Computed values

At the r²SCAN level, Ni2Si in Cmc21 shows a calculated energy band gap of 0.00 eV. As measured, Ni2Si (Pnma) has a band gap of 0 eV (metallic, no gap).
According to r²SCAN, LiScFe2P2 in Pmn21 has an enthalpy of formation of -0.80 eV/atom.